Computed values

wurtzite GaN [P63mc], In on Ga's site next to a vacancy of N, charge 0, spin 1/2, about Cs symmetry, nucleus: Ga with 3 N at 1.93 to 1.97 Å, 3.32 Å from the atom with the most spin, mean of 2 alike
functional: DD-PBE0 on HSE06 geometries
⁶⁹Ga quadrupole coupling constant: 34.8 MHz
Voronoi spin population of the atom: 0.126 electrons